Simulation summary

With r2SCAN, we obtain for trigonal Mg$_2$HfTa$_6$O$_{11}$ [P$\bar{3}$m1, #164] a magnetization M of 0.00 μB per atom.

With r2SCAN, we obtain for SmNi2Sb2 [P4/nmm] (remark: 4f moments left out) a magnetization M of 0.00 μB per atom.